Relaxed structures from a DFT study of interstitial Be at the threading mixed (a+c) dislocation in GaN (P63mc)

They can include metastable forms and reference structures, such as a clean host or a free molecule. Learned potentials proposed many of the starting structures, and made any amorphous part.

The defect in the dipole's cell (BeGa336N336, charge -2), relaxed in r2SCAN:
673
Lattice="19.2073 -19.3712 2.4399 18.9034 19.3712 -3.2153 0 0 10.3674" pbc="T T T"
N 21.717 9.209 -1.75
N 16.978 12.004 -1.816
N 23.356 11.984 -1.752
N 20.193 11.983 -1.705
Ga 13.665 10.216 -1.624
N 21.984 14.756 -1.57
Ga 28.044 7.431 -1.479
N 18.834 14.779 -1.544
N 15.692 14.872 -1.548
Ga 16.893 10.137 -1.261
Ga 26.455 10.148 -1.342
N 20.693 17.542 -1.337
N 17.535 17.598 -1.269
Ga 24.918 7.409 -1.182
Ga 15.384 13.007 -1.235
Ga 26.628 4.693 -1.113
Ga 18.546 7.36 -1.138
Ga 21.76 7.383 -1.072
Ga 20.119 10.133 -1.117
Ga 23.306 10.148 -1.148
Ga 18.597 12.912 -1.055
Ga 24.953 12.905 -1.146
Ga 21.795 12.902 -1.036
Ga 20.333 4.615 -0.919
Ga 23.514 4.635 -0.939
Ga 28.603 2.046 -0.79
Ga 17.272 15.714 -0.799
Ga 20.432 15.675 -0.843
Ga 22.296 1.861 -0.654
Ga 25.46 1.891 -0.716
Ga 19.134 1.83 -0.64
Ga 19.149 18.465 -0.592
Ga 30.36 -0.585 -0.47
Ga 35.4 1.024 -0.493
Ga 32.218 1.248 -0.527
Ga 27.352 -0.843 -0.412
N 7.085 4.624 -0.281
N 32.575 4.779 -0.313
Ga 29.323 -3.602 -0.059
Ga 12.856 0.543 -0.127
N 10.362 4.569 -0.126
N 8.846 7.361 -0.106
Ga 9.899 0.841 0.042
Ga 34.178 3.784 -0.041
N 10.486 10.141 -0.015
Ga 3.601 0.919 0.108
Ga 6.757 0.909 0.068
N 12.119 7.317 0.175
Ga 16.775 -3.798 0.313
Ga 5.455 3.689 0.284
Ga 8.666 3.663 0.332
N 29.568 4.774 0.306
Ga 31.184 -6.342 0.442
N 13.728 4.411 0.393
Ga 7.203 6.453 0.435
N 13.721 10.189 0.353
Ga 11.936 3.582 0.55
N 27.986 7.453 0.46
Ga 10.43 6.415 0.607
N 15.329 7.297 0.572
N 26.413 10.17 0.602
N 12.203 -4.782 0.743
N 16.925 10.136 0.706
N 15.4 13.006 0.729
Ga 15.388 -6.591 0.844
Ga 31.203 4.047 0.776
N 26.604 4.671 0.829
N 18.568 7.337 0.826
N 24.899 7.405 0.764
Ga 12.076 9.218 0.789
N 20.125 10.133 0.84
N 23.288 10.157 0.802
N 24.911 12.937 0.803
N 10.645 -7.45 0.91
N 17.124 4.514 0.916
Ga 29.61 6.579 0.92
N 21.765 7.37 0.882
N 18.599 12.924 0.906
N 21.773 12.924 0.919
N 20.36 4.583 1.042
N 23.526 4.614 1.013
Ga 13.675 6.305 0.992
Ga 13.69 12.096 0.972
Ga 13.839 -9.279 1.099
Ga 28.021 9.255 1.09
N 20.403 15.714 1.11
Ga 13.842 -4.063 1.198
N 25.491 1.861 1.243
N 28.653 1.979 1.164
Ga 15.266 9.203 1.166
N 17.268 15.753 1.152
N 7.562 -7.401 1.268
N 9.242 -4.678 1.294
N 33.629 -1.535 1.27
N 16.005 1.645 1.34
N 19.159 1.786 1.319
N 22.323 1.832 1.303
Ga 26.507 6.512 1.335
Ga 12.275 -6.593 1.356
N 32.239 1.36 1.41
Ga 28.207 3.807 1.427
Ga 16.946 6.416 1.394
Ga 18.504 9.211 1.42
Ga 24.884 9.235 1.368
Ga 16.928 12.005 1.401
N 19.113 18.513 1.36
Ga 10.692 -9.253 1.528
N 6.194 -4.619 1.537
N 27.366 -0.875 1.537
N 30.355 -0.581 1.461
N 35.41 1.083 1.46
Ga 23.373 6.469 1.53
Ga 21.719 9.22 1.48
Ga 20.168 11.975 1.521
Ga 23.353 11.981 1.482
N 11.214 -1.994 1.576
N 21.058 -0.963 1.63
N 24.217 -0.93 1.576
Ga 15.594 3.524 1.568
Ga 20.186 6.454 1.552
Ga 33.271 -3.45 1.715
N 8.085 -1.858 1.712
N 14.76 -1.366 1.701
N 17.888 -1.052 1.708
Ga 18.803 3.66 1.732
Ga 25.141 3.716 1.678
Ga 18.79 14.749 1.687
Ga 21.955 14.741 1.662
Ga 15.552 14.867 1.667
Ga 9.171 -6.515 1.809
N 4.939 -1.837 1.812
N 12.836 0.568 1.802
Ga 21.994 3.695 1.759
Ga 10.841 -3.829 1.87
N 22.973 -3.714 1.884
N 26.147 -3.686 1.861
N 29.374 -3.613 1.9
N 34.149 3.877 1.892
Ga 20.656 17.517 1.891
N 19.837 -3.748 1.994
Ga 35.243 -0.794 1.97
Ga 32.171 -0.586 2.034
N 6.781 0.934 2.022
N 9.912 0.877 1.993
Ga 23.962 0.94 2.011
Ga 27.155 1.001 1.958
Ga 17.499 17.556 1.952
N 23.081 -14.732 2.148
N 24.769 -6.477 2.089
Ga 17.662 0.837 2.089
N 3.625 0.942 2.063
Ga 20.796 0.911 2.054
Ga 30.354 1.398 2.055
N 19.92 -14.712 2.241
N 24.817 -11.989 2.233
N 23.245 -9.24 2.227
N 26.455 -9.233 2.246
N 21.59 -6.493 2.153
N 27.995 -6.448 2.157
N 16.752 -3.881 2.249
Ga 7.791 -3.715 2.168
Ga 14.656 0.582 2.243
Ga 33.864 2.021 2.226
N 5.476 3.709 2.24
N 21.626 -11.985 2.279
Ga 4.674 -3.696 2.309
Ga 22.694 -1.844 2.334
Ga 25.861 -1.81 2.292
Ga 29.048 -1.725 2.251
N 8.695 3.691 2.294
N 20.076 -9.252 2.357
N 18.453 -6.54 2.366
N 31.273 -6.418 2.407
Ga 19.538 -1.882 2.415
Ga 12.883 -1.396 2.41
Ga 9.724 -1.005 2.403
N 7.215 6.461 2.393
N 16.794 -14.654 2.45
N 18.472 -11.97 2.464
Ga 16.384 -2.034 2.527
Ga 6.552 -0.934 2.489
N 11.969 3.595 2.506
Ga 19.651 -18.437 2.622
N 16.927 -9.259 2.637
Ga 21.452 -4.629 2.65
Ga 24.605 -4.601 2.581
Ga 27.822 -4.547 2.612
Ga 3.393 -0.923 2.558
N 31.076 3.778 2.593
N 10.463 6.421 2.573
Ga 11.573 1.705 2.715
Ga 5.235 1.845 2.747
Ga 8.402 1.816 2.739
Ga 21.492 -15.682 2.772
N 15.333 -11.939 2.795
Ga 23.207 -7.384 2.795
Ga 26.402 -7.355 2.797
N 15.329 -6.562 2.783
Ga 18.367 -4.686 2.846
Ga 2.077 1.85 2.801
N 12.114 9.188 2.763
Ga 18.36 -15.658 2.911
Ga 23.22 -12.915 2.859
Ga 21.683 -10.16 2.93
Ga 24.854 -10.142 2.871
Ga 20.068 -7.416 2.937
Ga 31.108 -4.481 2.855
Ga 7.103 4.6 2.943
Ga 32.68 4.688 2.937
N 29.543 6.53 2.858
N 13.72 12.088 2.945
Ga 20.064 -12.916 2.973
Ga 28.061 -10.141 2.964
N 13.781 -9.247 3.038
Ga 29.64 -7.317 2.97
N 13.722 -3.779 3.015
N 13.741 6.301 2.97
N 27.971 9.23 3.031
Ga 18.543 -10.166 3.135
Ga 10.367 4.534 3.087
Ga 8.834 7.353 3.113
N 15.305 9.19 3.139
Ga 16.938 -12.887 3.226
N 12.202 -11.906 3.239
Ga 16.956 -7.444 3.243
Ga 10.447 10.145 3.205
N 12.212 -6.534 3.295
Ga 15.31 -4.725 3.335
N 26.45 6.471 3.279
N 24.857 9.219 3.315
N 28.105 3.721 3.366
N 16.977 6.39 3.362
Ga 12.08 7.31 3.385
N 18.525 9.205 3.383
N 21.716 9.211 3.434
N 16.965 12.02 3.371
N 23.354 11.985 3.432
Ga 15.408 -10.149 3.477
N 10.636 -9.218 3.469
N 15.541 3.525 3.51
N 20.179 6.43 3.51
N 23.339 6.439 3.481
N 20.188 11.986 3.48
Ga 13.83 -12.812 3.645
N 33.392 -3.389 3.599
N 25.071 3.667 3.625
Ga 13.763 4.433 3.628
Ga 29.702 4.73 3.553
Ga 13.66 10.215 3.562
N 18.804 14.777 3.644
N 21.972 14.757 3.615
Ga 13.835 -7.453 3.691
N 18.763 3.626 3.691
N 21.943 3.654 3.713
Ga 28.043 7.433 3.704
N 15.559 14.914 3.651
N 9.111 -6.472 3.752
N 10.744 -3.743 3.805
Ga 15.292 7.319 3.782
Ga 26.454 10.149 3.842
N 20.684 17.541 3.846
Ga 12.263 -10.121 3.902
N 35.2 -0.752 3.909
N 27.08 0.954 3.917
Ga 16.886 10.144 3.92
Ga 15.353 13.018 3.935
N 17.525 17.594 3.908
Ga 12.354 -4.735 3.989
N 32.156 -0.589 3.968
N 17.612 0.794 4.039
N 20.738 0.863 4.007
N 23.892 0.892 3.967
N 30.296 1.298 3.992
Ga 18.544 7.363 4.046
Ga 24.917 7.409 4.002
Ga 23.305 10.149 4.035
Ga 24.951 12.905 4.038
N 7.725 -3.664 4.113
Ga 17.079 4.57 4.128
Ga 26.627 4.692 4.07
Ga 21.759 7.384 4.112
Ga 20.117 10.135 4.066
Ga 18.59 12.91 4.133
Ga 21.791 12.902 4.149
Ga 10.711 -7.429 4.155
N 25.79 -1.855 4.247
N 28.961 -1.779 4.207
N 14.619 0.552 4.177
N 33.859 2.095 4.175
Ga 23.513 4.636 4.245
N 4.625 -3.654 4.259
N 22.629 -1.893 4.288
N 12.828 -1.324 4.345
Ga 20.332 4.616 4.265
Ga 17.224 15.714 4.346
Ga 20.416 15.675 4.338
N 19.479 -1.937 4.37
N 9.665 -0.953 4.362
N 6.496 -0.886 4.443
Ga 28.603 2.043 4.394
Ga 7.586 -7.401 4.509
Ga 9.271 -4.701 4.539
N 24.525 -4.644 4.534
N 16.378 -2.115 4.477
Ga 33.56 -1.742 4.497
N 3.347 -0.878 4.51
Ga 19.133 1.83 4.543
Ga 22.294 1.862 4.529
Ga 25.458 1.891 4.467
N 19.67 -18.405 4.577
N 21.379 -4.675 4.599
N 27.691 -4.597 4.56
Ga 15.982 1.727 4.561
Ga 19.139 18.46 4.591
N 21.506 -15.66 4.725
N 23.166 -7.409 4.748
N 30.771 -4.661 4.687
Ga 30.354 -0.601 4.71
Ga 35.383 1.005 4.687
Ga 32.222 1.232 4.663
N 11.51 1.786 4.672
N 5.194 1.885 4.701
N 8.364 1.861 4.694
N 23.22 -12.904 4.812
N 24.843 -10.15 4.827
N 26.371 -7.388 4.757
N 18.278 -4.747 4.789
Ga 6.184 -4.633 4.774
Ga 11.161 -2.077 4.811
Ga 24.195 -0.898 4.805
Ga 27.345 -0.845 4.768
N 2.033 1.893 4.754
N 18.362 -15.62 4.857
N 20.051 -12.9 4.921
N 21.657 -10.163 4.88
N 28.061 -10.169 4.926
N 20.011 -7.44 4.883
N 29.608 -7.41 4.927
Ga 8.052 -1.889 4.94
Ga 14.731 -1.281 4.939
Ga 17.869 -0.989 4.931
Ga 21.036 -0.925 4.857
N 7.084 4.621 4.903
N 32.577 4.781 4.873
Ga 4.906 -1.858 5.042
N 18.501 -10.167 5.078
Ga 22.944 -3.685 5.113
Ga 26.096 -3.658 5.086
Ga 29.297 -3.616 5.121
Ga 12.856 0.543 5.057
Ga 34.177 3.78 5.142
N 10.362 4.568 5.058
N 8.842 7.353 5.078
N 16.907 -12.86 5.166
N 16.881 -7.477 5.185
Ga 19.824 -3.71 5.228
Ga 9.898 0.84 5.226
N 10.474 10.122 5.174
Ga 18.137 -17.478 5.348
Ga 24.756 -6.45 5.314
N 15.185 -4.817 5.272
Ga 3.598 0.918 5.292
Ga 6.756 0.909 5.252
Ga 23.114 -14.758 5.378
N 15.35 -10.164 5.418
Ga 21.592 -6.469 5.386
Ga 27.971 -6.412 5.366
N 12.119 7.315 5.359
Ga 19.969 -14.749 5.478
Ga 21.657 -11.995 5.513
Ga 24.828 -11.993 5.46
Ga 23.254 -9.228 5.457
Ga 26.446 -9.219 5.467
Ga 16.773 -3.798 5.497
Ga 5.454 3.687 5.468
Ga 8.666 3.662 5.515
N 29.564 4.777 5.49
N 13.717 10.194 5.539
N 13.765 -12.84 5.584
Ga 20.105 -9.244 5.594
N 13.758 -7.488 5.631
Ga 18.476 -6.513 5.607
Ga 31.178 -6.327 5.592
N 13.729 4.41 5.577
Ga 7.2 6.449 5.619
N 27.985 7.454 5.644
Ga 16.866 -14.705 5.692
Ga 18.524 -11.989 5.703
Ga 11.936 3.581 5.733
N 12.199 -10.146 5.841
Ga 10.429 6.414 5.79
N 15.329 7.299 5.756
N 26.412 10.171 5.786
Ga 16.976 -9.27 5.879
N 12.202 -4.782 5.927
N 24.898 7.405 5.948
N 16.921 10.14 5.887
N 15.396 13.028 5.911
Ga 15.4 -11.974 6.036
Ga 15.387 -6.591 6.028
Ga 31.2 4.053 5.954
N 26.603 4.671 6.013
N 18.566 7.339 6.01
Ga 12.073 9.216 5.971
N 20.124 10.135 6.024
N 23.288 10.157 5.986
N 24.91 12.937 5.987
N 10.644 -7.449 6.094
N 17.123 4.515 6.1
Ga 29.609 6.582 6.104
N 21.764 7.371 6.066
Ga 13.665 12.11 6.138
N 18.595 12.927 6.094
N 21.772 12.924 6.103
N 20.359 4.584 6.225
N 23.525 4.614 6.196
Ga 13.675 6.305 6.175
Ga 13.838 -9.278 6.282
N 28.651 1.978 6.349
Ga 15.263 9.206 6.348
Ga 28.021 9.256 6.274
N 20.408 15.717 6.291
N 17.288 15.775 6.302
Ga 13.841 -4.063 6.382
N 25.488 1.861 6.426
Ga 12.27 -11.944 6.482
N 7.56 -7.4 6.452
Ga 12.274 -6.593 6.54
N 9.24 -4.678 6.478
N 33.576 -1.657 6.463
N 16.004 1.646 6.524
N 19.158 1.786 6.503
N 22.321 1.832 6.487
Ga 26.506 6.511 6.518
N 19.124 18.517 6.543
N 30.338 -0.59 6.644
N 35.392 1.062 6.639
N 32.244 1.329 6.6
Ga 28.206 3.806 6.611
Ga 16.945 6.417 6.578
Ga 18.503 9.212 6.603
Ga 24.883 9.235 6.551
Ga 16.922 12.004 6.583
Ga 10.691 -9.253 6.712
N 6.19 -4.618 6.721
N 27.353 -0.873 6.72
Ga 20.185 6.455 6.735
Ga 23.372 6.47 6.713
Ga 21.718 9.221 6.663
Ga 20.167 11.976 6.705
Ga 23.353 11.981 6.665
N 11.213 -1.993 6.76
N 21.055 -0.963 6.813
N 24.211 -0.929 6.76
Ga 15.592 3.524 6.751
Ga 21.958 14.741 6.845
N 8.083 -1.858 6.896
N 14.759 -1.365 6.885
N 17.886 -1.052 6.892
Ga 18.802 3.66 6.916
Ga 21.994 3.695 6.942
Ga 25.14 3.716 6.862
Ga 18.801 14.756 6.865
Ga 15.666 14.862 6.872
Ga 9.17 -6.515 6.993
N 26.117 -3.687 7.046
Ga 33.146 -3.509 7.016
N 4.935 -1.837 6.996
N 12.835 0.569 6.986
Ga 10.84 -3.828 7.054
N 22.961 -3.714 7.067
N 29.273 -3.607 7.075
Ga 35.211 -0.825 7.107
Ga 27.151 1.002 7.14
N 34.148 3.868 7.075
Ga 20.665 17.519 7.075
Ga 17.52 17.567 7.139
N 19.833 -3.748 7.177
Ga 32.156 -0.615 7.205
N 3.622 0.942 7.247
N 6.779 0.934 7.206
N 9.912 0.877 7.177
Ga 20.794 0.912 7.238
Ga 23.96 0.94 7.195
Ga 30.353 1.387 7.232
N 18.093 -17.428 7.298
N 23.08 -14.733 7.331
N 21.586 -6.494 7.337
N 24.76 -6.479 7.272
N 27.978 -6.452 7.338
Ga 17.661 0.838 7.273
N 19.918 -14.714 7.426
N 24.815 -11.992 7.417
N 23.242 -9.242 7.411
N 26.45 -9.239 7.428
N 16.75 -3.882 7.433
Ga 7.788 -3.715 7.352
Ga 29.025 -1.723 7.435
Ga 14.656 0.583 7.427
Ga 33.86 2.011 7.411
N 5.476 3.71 7.425
N 21.625 -11.987 7.463
N 20.075 -9.253 7.541
N 18.451 -6.54 7.549
Ga 4.667 -3.696 7.492
Ga 22.689 -1.844 7.518
Ga 25.851 -1.81 7.476
N 8.695 3.692 7.478
N 16.793 -14.655 7.635
N 18.471 -11.971 7.647
N 31.223 -6.46 7.569
Ga 19.535 -1.881 7.599
Ga 12.882 -1.396 7.594
Ga 9.722 -1.004 7.587
N 7.217 6.465 7.578
Ga 30.997 -4.477 7.736
Ga 16.383 -2.034 7.711
Ga 3.388 -0.924 7.74
Ga 6.55 -0.934 7.672
N 11.969 3.597 7.69
Ga 19.644 -18.442 7.805
N 16.926 -9.259 7.82
Ga 21.445 -4.63 7.834
Ga 24.586 -4.604 7.766
Ga 27.771 -4.557 7.793
N 31.079 3.772 7.771
N 10.463 6.424 7.756
Ga 11.572 1.706 7.899
Ga 5.234 1.845 7.931
Ga 8.402 1.816 7.923
N 12.115 9.195 7.946
Ga 21.49 -15.684 7.956
Ga 23.218 -12.917 8.043
N 15.334 -11.939 7.978
Ga 23.202 -7.387 7.978
Ga 26.393 -7.362 7.975
N 15.328 -6.563 7.967
Ga 18.364 -4.687 8.03
Ga 2.072 1.849 7.984
N 29.545 6.528 8.042
Ga 18.356 -15.663 8.095
Ga 21.681 -10.161 8.114
Ga 28.053 -10.152 8.149
Ga 24.85 -10.146 8.054
Ga 20.066 -7.417 8.12
Ga 29.62 -7.339 8.138
Ga 7.103 4.602 8.127
Ga 32.681 4.685 8.118
N 13.72 12.098 8.12
Ga 20.063 -12.918 8.157
N 13.781 -9.247 8.222
N 13.721 -3.78 8.199
N 13.74 6.302 8.154
N 27.972 9.229 8.214
Ga 18.542 -10.167 8.319
Ga 10.367 4.536 8.271
Ga 8.836 7.359 8.298
N 15.307 9.19 8.322
Ga 16.938 -12.888 8.409
N 12.202 -11.905 8.423
Ga 16.955 -7.445 8.427
Ga 10.453 10.158 8.389
N 12.211 -6.534 8.479
Ga 15.309 -4.725 8.519
N 28.107 3.722 8.549
N 16.977 6.39 8.545
N 26.451 6.471 8.462
N 24.858 9.219 8.498
Ga 12.08 7.314 8.569
N 18.529 9.2 8.565
Ga 15.408 -10.149 8.661
N 10.636 -9.218 8.653
N 15.54 3.526 8.693
Ga 29.706 4.727 8.736
N 20.18 6.428 8.693
N 23.34 6.439 8.665
Ga 13.831 -12.81 8.829
N 25.072 3.667 8.809
Ga 13.762 4.434 8.811
Ga 13.835 -7.454 8.875
N 9.111 -6.472 8.936
N 18.763 3.626 8.875
N 21.944 3.653 8.897
N 10.744 -3.743 8.989
N 33.412 -3.365 9.025
Ga 15.291 7.319 8.965
Ga 12.263 -10.121 9.086
N 35.243 -0.726 9.054
N 32.165 -0.582 9.14
N 27.083 0.953 9.101
Ga 12.354 -4.736 9.173
N 17.613 0.794 9.223
N 20.74 0.862 9.191
N 23.895 0.891 9.151
N 30.296 1.3 9.171
Ga 10.711 -7.43 9.339
N 7.726 -3.664 9.297
Ga 17.079 4.57 9.312
N 4.626 -3.653 9.442
N 25.801 -1.857 9.433
N 28.976 -1.776 9.396
N 14.619 0.551 9.36
N 33.865 2.095 9.361
N 22.634 -1.894 9.473
N 12.829 -1.324 9.529
N 9.666 -0.953 9.546
N 19.481 -1.937 9.554
N 6.498 -0.885 9.627
Ga 7.586 -7.401 9.693
Ga 9.271 -4.701 9.723
N 24.543 -4.643 9.721
N 30.871 -4.586 9.745
N 16.379 -2.114 9.661
Ga 33.649 -1.597 9.717
N 3.351 -0.877 9.693
Ga 15.983 1.726 9.745
N 19.664 -18.41 9.76
N 21.386 -4.674 9.784
N 27.736 -4.597 9.756
N 21.504 -15.661 9.908
N 23.168 -7.408 9.932
N 26.375 -7.386 9.938
N 11.51 1.787 9.856
N 2.037 1.895 9.937
N 5.196 1.886 9.884
N 8.364 1.862 9.878
N 18.357 -15.629 10.041
N 23.22 -12.904 9.996
N 24.844 -10.149 10.011
N 18.281 -4.746 9.973
Ga 6.185 -4.633 9.957
Be 32.24 -3.876 10.011
Ga 11.162 -2.076 9.995
Ga 21.039 -0.926 10.041
Ga 24.2 -0.9 9.989
N 20.05 -12.903 10.105
N 21.657 -10.163 10.064
N 28.066 -10.157 10.112
N 20.012 -7.44 10.067
N 29.624 -7.373 10.114
Ga 8.053 -1.889 10.123
Ga 14.732 -1.281 10.123
Ga 17.87 -0.99 10.114
Ga 4.909 -1.857 10.225
N 16.906 -12.864 10.35
N 18.501 -10.169 10.262
Ga 22.953 -3.685 10.298
Ga 26.117 -3.658 10.274
N 16.882 -7.477 10.369
Ga 19.827 -3.71 10.412
Ga 18.125 -17.491 10.526
Ga 24.757 -6.451 10.499
N 15.187 -4.818 10.456
Ga 23.113 -14.758 10.562
Ga 24.828 -11.993 10.644
N 15.35 -10.165 10.601
Ga 23.254 -9.228 10.642
Ga 21.593 -6.469 10.57
Ga 27.964 -6.416 10.562
Ga 19.965 -14.753 10.661
Ga 21.656 -11.997 10.697
Ga 26.445 -9.218 10.653
N 13.765 -12.842 10.768
Ga 20.105 -9.245 10.778
N 13.758 -7.489 10.814
Ga 18.476 -6.513 10.79
Ga 16.864 -14.71 10.875
Ga 18.523 -11.991 10.887
N 12.2 -10.147 11.025
Ga 16.976 -9.271 11.062
Ga 15.401 -11.976 11.22
Ga 12.271 -11.945 11.666
N 18.102 -17.423 12.478
